Simulation summary

Task: estimate the r2SCAN+rVV10 result for a substitutional Pb impurity at the Sc site (Pb_Sc) (site 2 of 3) in InSc3Y3N7 [R3m, rhombohedral] (1 in 9).
Answer: theoretical widest gap near the Fermi level 0.919 eV and theoretical gap between filled and empty levels 0.000 eV

Task: estimate the DFT (PBEsol) result for the (110) surface of VRuSi [F-43m] (10.0 Å film).
Answer: density of states within about 0.2 eV of the Fermi level 1.110 states/eV per atom

Q: What does DFT (PBEsol) give for a substitutional Ni impurity at the Si site (Ni_Si) (site 1 of 5) in ordered WGe0.25Si1.75 [Amm2, orthorhombic] (1 in 21)?
A: The density of states within about 0.4 eV of the Fermi level is 0.296 states/eV per atom.

Task: estimate the DFT (LDA) result for NiCoGeSi [Pmc21, orthorhombic].
Answer: density of states within about 0.2 eV of the Fermi level 0.341 states/eV per atom

Q: What does LAK give for the (100) SnZnO3 surface [C2/m, monoclinic] (18.9 Å film)?
A: The electron affinity is 5.2 eV.

Task: estimate the DFT (PBEsol) result for the (110) ordered Mg0.6Zn0.4O surface [I4/mmm, tetragonal] (8.5 Å film).
Answer: mean distance to the nearest neighbour 2.098 Å, distance between the film's outermost nuclei 6.463 Å and shortest distance between two atoms 2.078 Å

Q: What does DFT (PBE) give for Cl substituting for S (next to 1 Ta and 2 W) in a sheet of TaWS4 (6.25% Cl)?
A: The height between the outermost atoms is 3.202 Å, the mean distance from the doped site to its 3 nearest neighbours is 2.526 Å and the change in area per atom is -0.193 %.

Task: estimate the DFT (PBEsol) result for the (10-10) NbZr2N3 surface [P-3m1, trigonal] (8.4 Å film).
Answer: work function 3.2 eV

Q: What does DFT (PBEsol) give for anatase TiO2 [I41/amd, tetragonal]?
A: The theoretical band gap is 2.1 eV.
In the lab, it shows a band gap of 3.2 eV (anatase).

Q: What does DFT (PBE) give for the neutral Hf vacancy (V_Hf) (next to 4 S and 2 Se) in a sheet of HfSSe (36-atom cell, from the pure elements)?
A: The formation energy is 8.2 eV.

Task: estimate the PBE+D3 result for ordered InTe0.5Se0.5 [R3m, rhombohedral] (remark: doubtful: it includes the strain energy of another functional's geometry).
Answer: formation energy -0.5 eV per atom

Task: estimate the DFT (PBEsol) result for neutral Zr on the Ni site (Zr_Ni) in D019 Ni3Zr (24-atom cell, Ni-rich).
Answer: formation energy 4.2 eV

Task: estimate the HSE03 result for SnHfLaNaO6 [I-4, tetragonal].
Answer: theoretical band gap 5.6 eV

Q: What does DFT (PBEsol) give for the (11-20) surface of CuNiSeTe [R3m] (3.7 Å film)?
A: The work function is 4.7 eV.

Q: What does DFT (PBEsol) give for Mo3W2CoTa3 [R3, rhombohedral]?
A: The magnetic moment is 0.2 μB per atom.

Q: What does DFT (r2SCAN) give for the (100) Al3AuLa surface [I4mm, tetragonal] (8.8 Å film) (remark: doubtful: it includes the strain energy of another functional's geometry)?
A: The surface energy is 1.3 J/m².